Simulation summary

crystal & symmetry & method & result \\
\hline
monoclinic BaCu2Ga2 & C2/c & r2SCAN meta-GGA & mean atoms-in-molecules (AIM) charge on Ba 1.28 e; mean atoms-in-molecules (AIM) charge on Cu -0.47 e; mean atoms-in-molecules (AIM) charge on Ga -0.17 e \\
fresnoite-type Ba2VSi2O8 & - & r2SCAN+U shifted to the HSE06 gap & refractive index for 589 nm light polarised normal to the c axis 1.73; RI at 589 nm (along c) 1.80 \\